Computed values

We ran DFT (PBEsol) on Pt2MnGa (Fm-3m) (on the lattice of Ni2MnGa) and found that its mean distance to the nearest neighbour is 2.480 Å and its mean distance from the Pt site to its 8 nearest neighbours is 2.480 Å.

When Pt2Co2SiSn3 (Pm) (on the lattice of Pt2Co2SiGe3) is calculated with DFT (PBEsol), the mean distance to the nearest neighbour is 2.341 Å and the mean distance from the Sn site to its first shell of neighbours is 2.559 Å.

When cubic Rb2AgSbCl6 (keeping the Cs2AgSbCl6 lattice) is calculated with DFT (PBEsol), the mean distance to the nearest neighbour is 2.859 Å and the mean distance from the Rb site to its 12 nearest neighbours is 3.736 Å.

We ran DFT (PBEsol) on an ultrathin sheet of ZnGeCl6 and found that its mean distance to the nearest neighbour is 2.325 Å, its height between the outermost atoms is 2.694 Å, its lattice constant a is 6.058 Å and its mean distance from the Zn site to its 6 nearest neighbours is 2.437 Å.

When BiSbSeTe2 (Cm, no. 8) (under biaxial strain of +2% in the (001) plane, other dimensions fixed) is calculated with PBE+D3(BJ), the mean distance to the nearest neighbour is 2.944 Å, the shortest distance from Se to its first shell of neighbours is 2.783 Å and the longest distance from Se to its first shell of neighbours is 2.918 Å.

We ran DFT (PBEsol) on GaAl5P2Sb4 (Cm) (+4.5% uniaxial strain along [010], other dimensions held) and found that its mean distance to the nearest neighbour is 2.547 Å, its shortest distance from Al to its first shell of neighbours is 2.469 Å and its longest distance from Al to its first shell of neighbours is 2.710 Å.

We ran DFT (PBE) on CoPdSi4 (R-3m, no. 166) (keeping the CoNiSi4 lattice) and found that its mean distance to the nearest neighbour is 2.266 Å and its mean distance from the Pd site to its 8 nearest neighbours is 2.396 Å.

When baddeleyite-type TaNO (under biaxial strain of +1.6% in the (010) plane, other dimensions fixed) is calculated with DFT-LDA, the mean distance to the nearest neighbour is 2.026 Å, the shortest distance from N to its first shell of neighbours is 2.055 Å and the longest distance from N to its first shell of neighbours is 2.172 Å.

When ErNiBi (F-43m, no. 216) (keeping the ScNiBi lattice) is calculated with DFT (PBEsol), the mean distance to the nearest neighbour is 2.670 Å and the mean distance from the Er site to its 4 nearest neighbours is 2.670 Å.

When Pt2Cu2Al (I4/mmm, no. 139) (keeping the Co2Cu2Al lattice) is calculated with DFT (PBE), the mean distance to the nearest neighbour is 2.417 Å and the mean distance from the Pt site to its 8 nearest neighbours is 2.517 Å.

We ran r2SCAN meta-GGA on BaCaSn2O6 (P4/mmm, no. 123) (keeping the BaPbSn2O6 lattice) and found that its mean distance to the nearest neighbour is 2.210 Å and its mean distance from the Ca site to its 12 nearest neighbours is 2.864 Å.

When an ultrathin sheet of ZrSnSe4 is calculated with DFT-LDA, the mean distance to the nearest neighbour is 2.668 Å, the height between the outermost atoms is 3.184 Å, the lattice constant a is 3.684 Å, the lattice constant b is 6.645 Å and the mean distance from the Zr site to its 6 nearest neighbours is 2.671 Å.